Calculated properties

inverse spinel O4SnZn2 (P4122, tetragonal), Ni atom occupying a Sn lattice site | HSE06 (remark: this method missed its lab check on levels) | zero-phonon line for hole capture in charge state -1: 1.70 eV | relaxation energy for hole capture in charge state -1: 1.03 eV | average phonon energy ⟨ħω⟩ for hole trapping at a defect of charge -1: 54 meV | lower limit of the Huang-Rhys parameter for hole capture at q = -1: 19.0 | classical NMP hole-capture barrier (initial charge state -1): 0.11 eV | Eem (radiative h⁺ capture, initial charge -1): 0.67 eV
GaAlSb2 (P-4m2), interstitial As, an ordered alloy | r²SCAN+rVV10 with HSE06 band edges (remark: a lower state may be missing; a charge may not be stable) | zero-phonon line for hole capture in charge state -1: 0.55 eV | relaxation energy for hole capture in charge state -1: 0.13 eV | average phonon energy ⟨ħω⟩ for hole trapping at a defect of charge -1: 22 meV | lower limit of the Huang-Rhys parameter for hole capture at q = -1: 5.7 | classical NMP hole-capture barrier (initial charge state -1): 0.36 eV | emission linewidth at 300 K for hole capture by the -1 charge state: 0.20 eV